DFT results

According to r2SCAN+rVV10, the reaction toluidine → toluidine* (which only swaps a proton with the surface; toluidine = p-toluidine) on amorphous HfO2 film surface with an areal OH density of 6.7/nm² (lateral cell area: 1.19 nm²) (remark: this method missed its lab check on barriers; one patch of a glass that a learned potential made; the step only swaps a proton, and leaves the molecule whole) has an activation energy E_a referenced to the adsorbed state of 1.19 eV and a ΔE‡ relative to the separated reactants of -0.36 eV.
At the RPBE//r2SCAN+rVV10 level, the reaction CH3(g) + H* → CH4(g) (abstraction by a radical) at a surface P atom on H-covered InP(001)-2×2 (one H on each dimer, 1.39 nm² cell) (remark: r2SCAN+rVV10 missed its lab check on barriers) shows an E_a (relative to the adsorbed state) of -0.01 eV, a ΔE_TS with reactants at infinite separation as reference of 0.02 eV, a reverse reaction barrier relative to the adsorbed product state of 1.37 eV and an overall reaction barrier, maximum energy rise from any state to a subsequent state, including product desorption of 0.02 eV.
At the r2SCAN+rVV10 level, the reaction Si4H10(g) → Si2H5* + Si2H5* (dissociative adsorption) at the two atoms of one dimer (bare Ge and bare Ge) on hydrogen-passivated (2×1) reconstruction of the germanium (001) surface, outside the reaction site (2.56 nm² slab cell) (remark: this method missed its lab check on barriers) shows an E_a (relative to the adsorbed state) of 0.35 eV, a ΔE_TS with reactants at infinite separation as reference of -0.31 eV, a reverse activation barrier E_a(rev) of 2.03 eV and an energetic span of the reaction path (largest rise from any state to a later one) of 0.35 eV.
At the ωB97M-V//r2SCAN+rVV10 level, the reaction O-H* + AlMe2Cl → O-AlMeCl* + CH4 (first ligand exchange) on hydroxylated monoclinic ZrO2(001), with 7.5 bridging OH per nm² (1.07 nm² cell) (remark: r2SCAN+rVV10 missed its lab check on barriers) shows an E_a (relative to the adsorbed state) of 0.90 eV, a ΔE_TS with reactants at infinite separation as reference of -1.37 eV and a reverse reaction barrier relative to the adsorbed product state of 1.08 eV.
At the rev-vdW-DF2//r2SCAN+rVV10 level, the reaction Si2H6(g) + H* → SiH3* + SiH4(g) (exchange with a surface group; the molecule's Si atom gives one of its own H atoms to the leaving group, and takes the surface's) at a surface Si atom on H-covered Si0.5Ge0.5(001)-(2×1) under −2.0% epitaxial strain, commensurate with Si (2.36 nm² slab cell) (remark: not checked against measurements; one random arrangement of the alloy) shows an E_a (relative to the adsorbed state) of 1.74 eV, a ΔE_TS with reactants at infinite separation as reference of 1.39 eV, a reverse reaction barrier relative to the adsorbed product state of 1.86 eV and an overall reaction barrier, maximum energy rise from any state to a subsequent state, including product desorption of 1.74 eV.
At the rev-vdW-DF2//r2SCAN+rVV10 level, the etch step (*O)SiF3 + PF5(g) → *OPF4 + SiF4(g) (PF5 breaking the last Si-O back bond; once the site has reacted with 1 HF) on α-quartz SiO2(0001) with a silanol number of 9.7 OH/nm² (all geminal) (periodic slab with a lateral area of 1.44 nm²) (remark: r2SCAN+rVV10 missed its lab check on barriers; the saddle covers only part of the step) shows a forward barrier from the adsorbed state of 3.09 eV and a saddle-point energy relative to the separated-reactant asymptote of 2.90 eV.
According to ωB97M-V//r2SCAN+rVV10, the ligand transfer F* + HCl → Cl* + HF, which hands Cl to a top In atom (originally bonded to 3 O and 3 F) on fluorinated bixbyite In2O3(111), with 3.4 F per nm² (1.78 nm² cell) (remark: r2SCAN+rVV10 missed its lab check on barriers; a barrierless path may exist) has an activation energy E_a, referenced to the adsorbed state of 0.40 eV, a saddle-point energy relative to the separated reactants of 0.20 eV, an activation energy of the reverse reaction, measured from the adsorbed products of 1.63 eV and an overall activation energy with desorption included, taken as the largest climb from any state to a later one of 1.00 eV.
According to r2SCAN+rVV10, the ligand transfer F* + SiHCl(CH3)2 → Cl* + SiHF(CH3)2, which hands Cl to a top Al atom (originally bonded to 3 O and 3 F) on fluorinated alpha-Al2O3(0001), 15.3 F/nm² (lateral cell area of 1.37 nm²) (remark: this method missed its lab check on barriers; a surface atom is also pulled from its site) has an activation energy E_a, referenced to the adsorbed state of 2.83 eV, a saddle-point energy relative to the separated reactants of 2.55 eV, an activation energy of the reverse reaction, measured from the adsorbed products of 0.97 eV and an overall activation energy with desorption included, taken as the largest climb from any state to a later one of 2.83 eV.
At the r2SCAN+rVV10 level, the reaction Si-O + HF → Si-F + H-O of one molecule with one Si-O bond in phosphosilicate glass with one P to eight Si (modelled as Si32P4O74) (at the bond with the lowest transition state found) (remark: barely checked against measurements; the glass is a bond-switching model; probably about 0.2 eV too low, to judge by coupled cluster on molecules; the molecule may have easier ways to react) shows a transition-state energy above the molecule's lowest state beside the bond of 0.88 eV.
At the HSE06-D3(BJ)//r2SCAN+rVV10 level, the ligand transfer F* + SiHCl(CH3)2 → Cl* + SiHF(CH3)2, which hands Cl to a top Y atom (originally bonded to 8 F) on YF3(010) facet (lateral cell area of 1.66 nm²) (remark: r2SCAN+rVV10 missed its lab check on barriers) shows an activation energy E_a, referenced to the adsorbed state of 0.77 eV, a saddle-point energy relative to the separated reactants of 0.12 eV, an activation energy of the reverse reaction, measured from the adsorbed products of 1.15 eV and an overall activation energy with desorption included, taken as the largest climb from any state to a later one of 0.77 eV.
According to r2SCAN+rVV10, the etch step *Ti + *NH2 + HCl(g) → *Ti-Cl + NH3(g) (HCl turning NH2 into NH3; once the site has reacted with 2 HCl) on clean (100) surface of TiN (lateral cell area of 1.16 nm²) (remark: not checked against measurements; no saddle was found; the barrier from the intact adsorbed state is unknown) has a barrier height measured from the initial state of the reaction path of 0.00 eV.
At the r2SCAN+rVV10 level, the reaction PH3(g) + H* → PH2* + H2(g) (exchange with a surface group; the two bonds swap partners) at a surface Si atom on H-covered Si(001)-2×1, with one C atom just under the site (2.36 nm² cell) (remark: not checked against measurements) shows an E_a (relative to the adsorbed state) of 2.03 eV, a ΔE_TS with reactants at infinite separation as reference of 1.82 eV, a reverse reaction barrier relative to the adsorbed product state of 2.08 eV and an overall reaction barrier, maximum energy rise from any state to a subsequent state, including product desorption of 2.03 eV.
At the optB88-vdW//r2SCAN+rVV10 level, the reaction O-H* + MoO2Cl2 → O-MoOCl2(OH)* on amorphous Ta2O5 with 4.7 OH per nm² (1.27 nm² cell) (remark: r2SCAN+rVV10 missed its lab check on barriers; a lower path may exist; a proton moves first, over the path's highest saddle; includes a surface proton's move; one patch of a glass that a learned potential made; other bonds change too; the slab has a lower form) shows an activation energy E_a referenced to the adsorbed state of 0.13 eV.
According to RPBE//r2SCAN+rVV10, the reaction Hf(OiPr)4 → Hf(OiPr)3* + OiPr* (with further changes of bonds; Hf(OiPr)4 = tetraisopropoxohafnium) on bare C54-TiSi2(001) (1.57 nm² cell) (remark: r2SCAN+rVV10 missed its lab check on barriers; a higher saddle may lie on the way; a lower path may exist; includes a rearrangement of the surface; other bonds change too; the slab has a lower form) has an activation energy E_a referenced to the adsorbed state of 0.70 eV.
At the rev-vdW-DF2 on r2SCAN+rVV10 geometries level, the reaction Si-C + H2O → Si-OH + H-C of one molecule with one Si-C bond in amorphous SiBCN with 8 at.% H (Si28B24N54C8H10 model) (single bond of length 1.82 Å chosen for a low saddle-point energy, nearest neighbours 3 N and 1 C for the attacked Si, 1 B and 2 Si for the leaving C, angles to the bond at the latter 106° and 133°) (remark: barely checked against measurements; the glass is a bond-switching model; other bonds change too; this glass's gap and easiest reactions may be those of defects; probably about 0.2 eV too low, to judge by coupled cluster on molecules; the attacked bond doesn't fully break) shows a transition-state energy above the molecule's lowest state beside the bond of 0.66 eV.
At the ωB97M-V//r2SCAN+rVV10 level, the ligand transfer F* + HCl → Cl* + HF, which hands Cl to a top Al atom (originally bonded to 5 F) on α-AlF3(11-20) (1.39 nm² cell) (remark: r2SCAN+rVV10 missed its lab check on barriers; a lower path may exist) shows an activation energy E_a, referenced to the adsorbed state of 0.52 eV, a saddle-point energy relative to the separated reactants of -0.22 eV, an activation energy of the reverse reaction, measured from the adsorbed products of 0.74 eV and an overall activation energy with desorption included, taken as the largest climb from any state to a later one of 1.19 eV.
According to HSE06-D3(BJ)//r2SCAN+rVV10, the reaction C2H5O* + H2 → EtOH + H* at a full inhibitor layer of ethanol (bound by EtOH + OH* → C2H5O* + H2O; 4.1 per nm²) on amorphous TiO2 film surface with an areal OH density of 4.1/nm² (lateral cell area: 1.46 nm²) (remark: r2SCAN+rVV10 missed its lab check on layers' densities and losses; one patch of a glass that a learned potential made) has an activation energy E_a referenced to the adsorbed state of 1.34 eV, a ΔE‡ relative to the separated reactants of 1.23 eV, a reaction energy with the products still adsorbed, referenced to the separated reactants of 0.92 eV, a ΔE, separated reactants → separated products of 1.35 eV and a product desorption energy of 0.43 eV.
At the HSE06-D3(BJ)//r2SCAN+rVV10 with a ωB97M-V cluster correction level, the etch step (*Si)(*SiH)2SiF + HF(g) + HF(g) → (*Si)(*SiH)SiF2 + *SiH2 + HF(g) (HF breaking the Si-Si chain bond, with a second HF as the proton's relay) on Si(110), with one H on each top Si atom (1.25 nm² cell) (remark: r2SCAN+rVV10 missed its lab check on barriers; a lower path may exist) shows a forward barrier from the adsorbed state of 2.40 eV, a saddle-point energy relative to the separated-reactant asymptote of 1.76 eV and an activation energy of the reverse reaction starting from the adsorbed products of 2.43 eV.
According to r2SCAN+rVV10, the reaction CHO2* → CHO* + O* at a full inhibitor layer of HCOOH (bound by HCOOH → CHO2* + ½ H2; 7.4 per nm²) on bare W(110) slab (lateral cell area: 1.48 nm²) (remark: this method missed its lab check on layers' densities and losses; a higher saddle may lie on the way) has a reaction barrier of 1.70 eV.
According to rev-vdW-DF2 on r2SCAN+rVV10 geometries, the reaction Si-N + NH3 → Si-NH2 + H-N of one molecule with one Si-N bond in amorphous Si3N4 (at one 1.74 Å bond picked as typical, with the attacked Si bonded to 4 N, and the leaving N to 3 Si at angles of 118° and 124° to the bond) (remark: barely checked against measurements; a learned potential made the glass; other bonds change too; probably about 0.2 eV too low, to judge by coupled cluster on molecules; the highest of 2 saddles; includes the molecule's move from another atom, where it may react more easily; the attacked bond doesn't fully break; a higher saddle may lie on the way) has a transition-state energy above the molecule's lowest state beside the bond of 1.31 eV.
According to rev-vdW-DF2//r2SCAN+rVV10, the reaction 2 P (top layer) → P2(g) + a dimer vacancy (desorption of a group V dimer) at the two atoms of one dimer (bare P and bare P) on clean Ge(001)-(2×1) surface (2.56 nm² slab cell) (remark: not checked against measurements; no saddle was found) has an activation energy E_a of 3.42 eV.
At the RPBE//r2SCAN+rVV10 level, the reaction C2H3O2* + H2 → AcOH + H* at a full inhibitor layer of acetic acid (bound by AcOH → C2H3O2* + ½ H2; 6.7 per nm²) on bare Cu(111) (1.48 nm² cell) (remark: r2SCAN+rVV10 missed its lab check on layers' densities and losses; a higher saddle may lie on the way; other bonds change too) shows an activation energy E_a referenced to the adsorbed state of 0.79 eV and a ΔE‡ relative to the separated reactants of 1.07 eV.
According to ωB97M-V//r2SCAN+rVV10, the reaction H* + H* → H2(g) (recombinative desorption) at the two atoms of one dimer (Si-H and Si-H) on H-covered Si0.75Ge0.25(001)-2×1 (2.41 nm² cell) (remark: r2SCAN+rVV10 missed its lab check on barriers; one random arrangement of the alloy) has an activation energy E_a of 2.91 eV and a reverse reaction barrier relative to the adsorbed product state of 0.64 eV.
At the RPBE//r2SCAN+rVV10 level, the etch step *RuO3 + *Cl → RuO3Cl(g) (the Ru is an adatom, and takes Cl from the terrace) on Ru(0001) with 1.0×10¹⁴ Cl/cm² on its terrace (lateral cell area of 1.01 nm²) (remark: not checked against measurements; a higher saddle may lie on the way; a lower path may exist; a structure isn't fully relaxed) shows an energy barrier of 1.22 eV.